Simulation summary

With DFT (r2SCAN), we obtain for AmOS [No. 64] a formation energy of -2.44 eV/atom.
Calculations on U2PtAl3 [P63/mmc] with DFT (r2SCAN) yield an interband ε2 (3 eV) of 15 and an interband ε2 (5 eV) of 9.8.
With DFT (r2SCAN), we obtain for LaMg3Ni [P21/m] a states at the Fermi level of 0.49 per eV per atom.
Calculations on NiMn3Cl8 [No. 21] with r2SCAN+U yield a volume of 23.0 Å³/atom.
With DFT (r2SCAN), we obtain for ZrNiZn2 [Pmmn] a mean Bader charge (Zr) of 1.55 e, a mean Bader charge (Ni) of -1.06 e and a mean Bader charge (Zn) of -0.24 e.
Calculations on Ba4AgAuI2 [No. 10] with r2SCAN+rVV10 yield a formation energy of -1.05 eV/atom.
With r2SCAN+rVV10, we obtain for C5H6ClNO5 [No. 2] an electron mass (at 9° from a) of 1.5 m_e and an electron mass (at 4° from [111]) of 4.2 m_e.
Calculations on Pr3Si2 [No. 127] with DFT (r2SCAN) yield a mean Bader charge (Pr) of 1.05 e and a mean Bader charge (Si) of -1.57 e.
Calculations on BeH2Br2 [C2/c] with r2SCAN+rVV10 yield a hole mass (along a) of 0.89 m_e and a hole mass (along b) of 0.89 m_e.
With r2SCAN+rVV10 shifted to the HSE06 gap, we obtain for ZnScInTe3 [P21/m] a refractive index at 589 nm (at 14° from a) of 3.92, a refractive index at 589 nm (at 33° from c) of 4.14 and a refractive index at 589 nm (along b) of 4.67.
With r2SCAN+U, we obtain for NiZrF6 [No. 148] a formation energy of -3.39 eV/atom.
With DFT (r2SCAN), we obtain for Ni2CoTe2 [No. 72] a plasma frequency of 3.37 eV, a rms Fermi velocity of 3.99 ×10⁵ m/s, a resistivity times mean free path of 18.6 ×10⁻¹⁶ Ω m², a lowest plasma frequency of 2.91 eV, a highest plasma frequency of 3.59 eV and a resistivity times mean free path along best axis of 15.3 ×10⁻¹⁶ Ω m².
Calculations on CuNiGaF6 [No. 163] with r2SCAN+U yield an electron mass (in the ab plane) of 0.49 m_e and an electron mass (along c) of 0.53 m_e.
Calculations on Tl2Pb3US6 [No. 12] with r2SCAN+rVV10 yield a volume of 27.1 Å³/atom.
With DFT (r2SCAN), we obtain for Sc2Co3Al [No. 166] a volume of 14.7 Å³/atom.
Calculations on Ca4Zn3F14 [P-62m] with DFT (r2SCAN) yield a field gradient Vzz (Zn) of 7.77 ×10²¹ V/m², a field gradient's asymmetry (Zn) of 0.12, a quadrupole coupling size (Zn) of 22.9 MHz and a highest NQR line (Zn) of 6.86 MHz.
With DFT (r2SCAN), we obtain for CrCo3Ir12 [P4/mmm] a sizes of spin moments (with spin-orbit coupling, Cr) of 2.28 μB, a sizes of spin moments (with spin-orbit coupling, Co) of 1.91 μB and a net spin moment (with spin-orbit coupling) of 1.36 μB per formula unit.
With r2SCAN+rVV10, we obtain for Zr2Te3 [No. 12] a plasma frequency of 3.30 eV, a rms Fermi velocity of 4.66 ×10⁵ m/s, a resistivity times mean free path of 22.0 ×10⁻¹⁶ Ω m², a lowest plasma frequency of 2.62 eV, a highest plasma frequency of 3.69 eV and a resistivity times mean free path along best axis of 18.3 ×10⁻¹⁶ Ω m².
Calculations on Ac3N2Cl3 [No. 63] with r2SCAN+rVV10 yield an electrons per atom (filled shells, Cl 3p) of 5.3 and a band centre from the valence band top (filled shells, Cl 3p) of -4.48 eV.
With DFT (r2SCAN), we obtain for K2BiF5 [Pnma] an electrons per atom (filled shells, K 3p) of 6.0, a band centre from the valence band top (filled shells, K 3p) of -10.76 eV, an electrons per atom (filled shells, Bi 6s) of 1.8, a band centre from the valence band top (filled shells, Bi 6s) of -7.12 eV, an electrons per atom (filled shells, Bi 6p) of 1.0 and a band centre from the valence band top (filled shells, Bi 6p) of -3.73 eV.
Calculations on Cs2TlGaF6 [No. 225] with r2SCAN shifted to the HSE06 gap + SOC yield a refractive index at long wavelengths of 1.63, an electronic permittivity of 2.64, a refractive index at 589 nm of 1.65, a Abbe number of 44, an onset of direct absorption at 1 per μm of 6.13 eV and a calculated onset above band gap of 0.42 eV.
Calculations on Li2CeNdSe4 [P2/m] with r2SCAN+rVV10 yield a nearest neighbours (Li–Se) of 2.87 Å, a nearest neighbours (Nd–Se) of 2.95 Å and a nearest neighbours (Ce–Se) of 2.96 Å.
Calculations on Fe5Co6Ga [No. 71] with r2SCAN + SOC yield a magnetic anisotropy constant of 0.15 MJ/m³, a magnetic anisotropy energy of 0.012 meV per magnetic atom, a magnetic anisotropy field of 0.18 T, a magnetic hardness parameter of 0.21, a bound on the energy product of 271 kJ/m³ and a spin magnetisation of 2.10 T.
Calculations on Tl3Y(PO4)2 [P-3m1] with DFT (r2SCAN) yield a volume of 16.2 Å³/atom.